{"compound": "bilayer of boron phosphide on MoSSe (S-Mo-Se from the bottom) in AbA Cb stacking", "system": "stacking listed bottom to top, anions in uppercase, layers strained to a common in-plane lattice constant", "method": "rev-vdW-DF2", "remark": "not checked against measurements", "electrostatic potential jump from the vacuum below to the vacuum above [mV]": 946.2, "interlayer shear phonon frequency with the layers treated as rigid [cm⁻¹]": 28.3, "interlayer breathing mode frequency in the rigid-layer approximation [cm⁻¹]": 57.1}
{"compound": "low-density amorphous structure of InGaZnO4 at 5.24 grams per cubic centimetre", "system": "In atom (bonded to 6 O; 3.39 Å from the defect) at an O vacancy with one H 2.1 Å away (charge -1; as H on metal; the missing O was bonded to 2 Ga and 1 Zn; the metals nearest to the vacant site are Ga at 1.4 Å, Ga at 1.4 Å, Zn at 1.9 Å, Ga at 3.8 Å and In at 3.8 Å)", "method": "DFT (r2SCAN)", "remark": "not checked against measurements; a learned potential made the glass; metals trap two of the electrons, and in HSE06 such forms are almost never as stable as charge +1; without the cell's charged background, about 0.2 eV higher per unit of positive charge; with the core hole its sign may differ", "initial-state indium 1s core-electron binding energy minus its mean value in the film without defects [eV]": -0.35, "In 1s binding energy shift in the initial-state approximation, relative to the same atom without the defect [eV]": 0.04}
{"compound": "CH3CH2I(a) → CH3CHI(a) + H(a) on the Mo(110) surface with a preadsorbed chlorine density of 8.9 atoms/nm²", "system": "A = 1.12 nm²", "method": "harmonic transition-state theory on optB88-vdW//rev-vdW-DF2", "remark": "the same calculation in rev-vdW-DF2 missed its lab check on clean surfaces' barriers; the layer rearranges into a higher form than its reference, and a lower one may exist", "log10(k_f/s⁻¹) at 200 °C": -8.3, "log10(k_f/s⁻¹) at 300 °C": -4.8, "log10(k_f/s⁻¹) at 400 °C": -2.3, "log10 k_b (s⁻¹ per site, unit coverages) at 300 °C": 9.2, "log10(reaction probability per collision from the gas) at 300 °C, site blocking by the layer ignored": -17.6}
{"compound": "ordered Hf0.5Zr0.5O2", "space_group": "Pc", "system": "defect pair of a F-for-O substitution and a C-for-O substitution, polar orthorhombic phase, Hf and Zr in alternate (001) planes, charge 0, spin 1/2, on the O site with 1 Hf and 2 Zr at a mean 2.11 Å and the O site with 2 Hf and 2 Zr at a mean 2.19 Å, about C1 symmetry, nucleus: O with 2 Hf at 2.07 to 2.12 Å and 1 Zr at 2.14 Å, 4.3 Å from the atom with the most spin", "method": "PBEsol on HSE06 geometries", "remark": "this charge is never the stable one", "¹⁷O A_iso [MHz]": -9.31, "¹⁷O anisotropic HFCC A_aniso (A∥ = A_iso + 2A_aniso) [MHz]": -3.60, "C_Q(¹⁷O) [MHz]": 1.56, "spin density integrated over the atom's Voronoi cell [electrons]": 0.022}
{"compound": "non-crystalline In-Zn oxide of metal composition In:Zn = 1:5", "system": "In atom (with a share of the trapped electrons; neighbours O at 2.14, 2.20, 2.33, 2.37 and 2.43 Å; nearest metal Zn at 2.90 Å; 1.94 Å from the defect) at an O vacancy (charge 0; the missing O was bonded to 2 In and 2 Zn; nearest metals Zn at 1.7 Å, In at 1.9 Å, In at 2.3 Å, Zn at 2.3 Å and Zn at 2.9 Å)", "method": "r2SCAN ΔSCF", "remark": "not checked against measurements; a learned potential made the glass; it may ionize in a larger cell", "In 3d BE shift vs. mean In BE of the defect-free film [eV]": -0.37}
{"compound": "the aqueous cleavage of the Si-O bond of Si(OH)3-OSi(CH3)3 (a cluster model of a silylated oxide or low-k film) by water (helped by H3PO4)", "system": "3 further explicit waters, etchant at 1 mol/L, associative path", "method": "ωB97M-V/SMD//B3LYP-D4", "remark": "this method missed its lab check", "ΔE_el(separated reactants → reactant complex) [kJ/mol]": -52.7, "relative electronic energy of TS1 (Si–O formation and H transfer, separated reactants set to zero) [kJ/mol]": 0.8, "electronic energy change from the separated reactants to the first intermediate (adduct) [kJ/mol]": -11.7, "electronic energy of the second saddle point (2 H transferred) relative to the separated-reactant asymptote [kJ/mol]": 28.1, "E_elec rel. to isolated reactants (2nd intermediate, adduct) [kJ/mol]": -1.3, "electronic energy ΔE of the third TS (rupture of the Si–O bond) measured from the isolated reactants [kJ/mol]": 5.2}
{"compound": "tetragonal copper dialuminide (CuAl2)", "space_group": "I4/mcm", "system": "freestanding 1.1 nm (100) film, 11-layer slab, Al-terminated on both sides, outermost Al–Al interlayer spacing 1.09 Å before relaxation, ordered Cl adlayer on the top surface at 3.5 atoms/nm², transport along [001] at 300 K", "method": "DFT (r2SCAN)", "remark": "not checked against measurements; partly reconstructed from the ideal cut", "conductance per unit width in the ballistic limit [G₀/nm]": 11.9, "ballistic Landauer conductance per cross-sectional area G/A [×10¹⁵ S/m²]": 0.840, "ballistic conductance per unit area relative to bulk": 0.754, "(σ/τ)/(σ/τ)_bulk at equal constant τ": 0.581, "fraction of the adsorbate-free film's ballistic conductance along the same lattice direction": 0.896}
{"compound": "clean NiAl(110)", "system": "ordered monolayer of the thiol C10H5F17S (R-SH → RS* + ½ H2, R = 1H,1H,2H,2H-perfluorodecyl), Γ = 2.47 molecules nm⁻², 2/cell", "method": "BEEF-vdW on rev-vdW-DF2 geometries", "remark": "this kind of calculation missed its lab check; such changes were mostly too negative", "ΔΦ [eV]": 0.15}